Crystal, Symmetry, Method, Result
monoclinic Cs2HgBr4, P21/c, r²SCAN+rVV10 shifted to the HSE06 gap, long-wavelength limit of the optical refractive index n∞ 1.81; optical permittivity ε_opt 3.27; 589 nm refractive index 1.86; long-wavelength Δn 0.037; optical birefringence at 589 nm 0.039; Abbe number 19
monoclinic Rb2Pb2Se2S, C2/m, r²SCAN+rVV10, conduction-band density-of-states effective mass 0.67 mₑ; conduction band effective density of states Nc at 300 K 1.4e+19 per cm³; energy distance from the lowest conduction band to the next 0.75 eV; hole eff. mass 0.81 mₑ; valence-band density-of-states effective mass 2.1 mₑ; NV (300 K) 7.8e+19 per cm³